DFT results

crystal, system, method, remark, result
OH-terminated amorphous Al2O3 (7.2 OH nm⁻²), "bis(dimethylamino)dimethylsilane adsorbed, 1.11 nm² cell", transition-state theory on optB88-vdW//r2SCAN+rVV10, not checked against measurements; one patch of a glass that a learned potential made; the slab has a lower form, Arrhenius activation energy of molecular desorption (250 °C) 1.42 eV; log10 of the rate constant of molecular desorption in s⁻¹ (150 °C) 4.1; log10 of the rate constant of molecular desorption in s⁻¹ (250 °C) 7.4; log10 of the rate constant of molecular desorption in s⁻¹ (350 °C) 9.6; log10 of the rate constant of molecular desorption in s⁻¹ (450 °C) 11.1
bare Ru(0001) surface, "bis(ethylcyclopentadienyl)ruthenium adsorbed on a full inhibitor layer of chlorotrimethylsilane (bound by SiMe3Cl → SiC3H8Cl* + ½ H2; 1.9 per nm²), less one molecule per cell,, 1.57 nm² cell", transition-state theory on optB88-vdW//r2SCAN+rVV10, "not checked against measurements; the inhibitors move aside, over an unknown barrier; the reference layer relaxed to a lower form; with estimated vibrations", Arrhenius activation energy of molecular desorption (250 °C) 1.67 eV; log10 of the rate constant of molecular desorption in s⁻¹ (150 °C) -1.4; log10 of the rate constant of molecular desorption in s⁻¹ (250 °C) 2.4; log10 of the rate constant of molecular desorption in s⁻¹ (350 °C) 5.0
OH-terminated amorphous SiO2 (4.1 OH nm⁻²), "bis(cyclopentadienyl)ruthenium adsorbed on a full inhibitor layer of butylphosphonic acid (bound by BuPO3H2 + OH* → PC4H10O3* + H2O; 3.4 per nm²), less one molecule per cell,, 1.45 nm² cell", transition-state theory on ωB97M-V//r2SCAN+rVV10, not checked against measurements; one patch of a glass that a learned potential made; the slab has a lower form; with estimated vibrations, Arrhenius activation energy of molecular desorption (250 °C) 0.94 eV; log10 of the rate constant of molecular desorption in s⁻¹ (150 °C) 5.1; log10 of the rate constant of molecular desorption in s⁻¹ (250 °C) 7.2; log10 of the rate constant of molecular desorption in s⁻¹ (350 °C) 8.7
OH-terminated amorphous HfO2 (6.7 OH nm⁻²), "(cyclopentadienyl)tris(dimethylamido)hafnium adsorbed on a full inhibitor layer of trimethoxy(propyl)silane (bound by Si(nPr)(OMe)3 + H* → SiC5H13O2* + CH4O; 2.5 per nm²), less one molecule per cell,, 1.19 nm² cell", transition-state theory on HSE06-D3(BJ)//r2SCAN+rVV10, not checked against measurements; one patch of a glass that a learned potential made; with estimated vibrations, Arrhenius activation energy of molecular desorption (250 °C) 1.02 eV; log10 of the rate constant of molecular desorption in s⁻¹ (150 °C) 6.9; log10 of the rate constant of molecular desorption in s⁻¹ (250 °C) 9.3; log10 of the rate constant of molecular desorption in s⁻¹ (350 °C) 10.8
bare W(110) surface, "thiophene adsorbed, 1.13 nm² cell", transition-state theory on r2SCAN+rVV10, -, Arrhenius activation energy of molecular desorption (250 °C) 3.04 eV; log10 of the prefactor of molecular desorption in s⁻¹ (250 °C) 18.2; log10 of the rate constant of molecular desorption in s⁻¹ (150 °C) -18.1; log10 of the rate constant of molecular desorption in s⁻¹ (250 °C) -11.1; log10 of the rate constant of molecular desorption in s⁻¹ (350 °C) -6.4; log10 of the rate constant of molecular desorption in s⁻¹ (450 °C) -3.1
β-Si3N4(0001) slab carrying 6.0 OH and 6.0 NH surface groups per nm², "ethanol adsorbed, 1.50 nm² cell", transition-state theory on r2SCAN+rVV10, not checked against measurements; the slab has a lower form, Arrhenius activation energy of molecular desorption (250 °C) 0.68 eV; log10 of the prefactor of molecular desorption in s⁻¹ (250 °C) 16.7; log10 of the rate constant of molecular desorption in s⁻¹ (150 °C) 8.6; log10 of the rate constant of molecular desorption in s⁻¹ (250 °C) 10.1; log10 of the rate constant of molecular desorption in s⁻¹ (350 °C) 11.2; log10 of the rate constant of molecular desorption in s⁻¹ (450 °C) 11.9
pristine (100) surface of TiN, "MoO2Cl2 adsorbed on a full inhibitor layer of pyrrole (bound by pyrrole → C4H4N* + ½ H2; 3.9 per nm²), 1.78 nm² cell", transition-state theory on rev-vdW-DF2//r2SCAN+rVV10, "not checked against measurements; the inhibitors move aside, over an unknown barrier; with estimated vibrations", Arrhenius activation energy of molecular desorption (400 °C) 1.55 eV; log10 of the rate constant of molecular desorption in s⁻¹ (250 °C) 4.2; log10 of the rate constant of molecular desorption in s⁻¹ (400 °C) 7.5; log10 of the rate constant of molecular desorption in s⁻¹ (550 °C) 9.6